DFT results

Within r2SCAN+rVV10, the band of the antisymmetric N-H stretch of NH2 bonded to Si (4 modes per cell) on Si(100)-2×1 saturated with one NH<sub>2</sub> and one H per dimer (NH<sub>2</sub> groups aligned on one side of the row) (1.2 nm² cell) (remark: not checked against measurements; this method's intensities are noisy on Si and Ge, and weak ones by twofold or more) is found to have a per-cell infrared absorption intensity for light polarized normal to the surface of 9.5 km/mol.
The band of the O-H stretch of hydrogen-bonded OH bonded to two Hf (the lower in wavenumber of 2 such; one mode per cell) at the reacting site after the step O-H* + Hf(OMe)4 → O-Hf(OMe)3* + MeOH on (-111) facet of monoclinic HfO<sub>2</sub> hydroxylated to 2.3 terminal and 2.3 bridging OH sites per nm² (1.3 nm² cell) was studied in rev-vdW-DF2 (remark: not checked against measurements; the product may have lower forms), where its per-cell infrared absorption intensity for light polarized normal to the surface equals 16 km/mol.
Within rev-vdW-DF2, the band of the rock of SiH3 bonded to O (mixed with the bend of OH bonded to two Al; the higher in wavenumber of 2 such; one mode per cell) at the reacting site after the step O-H* + SiH3(NSi2H6) → O-SiH3* + disilazane on hydroxylated α-Al<sub>2</sub>O<sub>3</sub>(0001) slab bearing 15.3 bridging OH per square nanometer of surface (1.4 nm² cell) (remark: not checked against measurements; the product may have lower forms) is found to have a per-cell infrared absorption intensity for light polarized normal to the surface of 0.0 km/mol.
The band of the rock of CH3 bonded to N (mixed with the umbrella of CH3 bonded to Si; the highest in wavenumber of 4 such; one mode per cell) at the reacting site before the step O-H* + O-SiMe2(NMe2)* → (O)2SiMe2* + HNMe2 (earlier: SiMe2(NMe2)2 binds at O-H and loses NMe2 as HNMe2) on SiO<sub>2</sub> (amorphous, surface OH: 4.1 nm⁻²) (1.5 nm² cell) was studied in r2SCAN+rVV10 (remark: not checked against measurements; one small patch, and a learned potential made the glass), where its per-cell infrared absorption intensity for light polarized normal to the surface equals 1.0 km/mol.
Within DFT (PBEsol), the band of the antisymmetric N-H stretch of weakly hydrogen-bonded NH2 bonded to Si (5 modes per cell) at the reacting site before the step Mo(CO)6 → Mo(CO)5* + CO on (0001)-oriented β-Si<sub>3</sub>N<sub>4</sub> with 6.0 NH<sub>2</sub> and 6.0 NH surface species per nm² (1.5 nm² cell) (remark: not checked against measurements) is found to have a per-cell infrared absorption intensity for light polarized normal to the surface of 38 km/mol.
Within rev-vdW-DF2, the band of the antisymmetric deformation of CH3 bonded to N (the lower in wavenumber of 2 such; 3 modes per cell) at the reacting site after the step Ge-H* + Hf(NEtMe)4 → Ge-Hf(NEtMe)3* + HNEtMe on Ge(100)-(2×1), with one H on each dimer atom (1.3 nm² cell) (remark: not checked against measurements; the product may have lower forms) is found to have a per-cell infrared absorption intensity for light polarized normal to the surface of 4.1 km/mol.
The band of the Ga-O stretch of OH bonded to Ga (mixed with the motion of the slab's own bonds; 6 modes per cell) on GaAs(110), with one OH on each top Ga and one H on each top As (1.4 nm² cell) was studied in rev-vdW-DF2 (remark: not checked against measurements), where its per-cell infrared absorption intensity for light polarized normal to the surface equals 93 km/mol.
The band of the up-and-down vibration of H bonded to three Ru (one mode per cell) at the reacting site after the step EtSH → SEt* + H* (EtSH dissociates at a bond to H) on bare (0001)-oriented Ru (1.0 nm² cell) was studied in DFT (PBEsol) (remark: not checked against measurements; the product may have lower forms), where its per-cell infrared absorption intensity for light polarized normal to the surface equals 0.4 km/mol.
The band of the bend of CH bonded to three Si (2 modes per cell) at the reacting site before the step H* + H* → H2(g) (at an atom of a step's edge and the lower terrace's nearest (C-H and Si-H); with very narrow terraces) on hydrogen-covered (0001) face of 4H-SiC with bilayer-height steps (2.6 nm² cell) was studied in DFT (PBEsol) (remark: not checked against measurements; rough, from few k-points), where its sum of the two in-plane components of the infrared intensity per cell equals 260 km/mol.
Within rev-vdW-DF2, the band of the bend of NH bonded to three Al (2 modes per cell) at the reacting site after the step N2H4(g) → N2H3* + H* (at two bonded surface atoms (bare Al and bare N)) on clean AlN(10-10) (1.2 nm² cell) (remark: not checked against measurements; the product may have lower forms) is found to have a per-cell infrared absorption intensity for light polarized normal to the surface of 5.9 km/mol.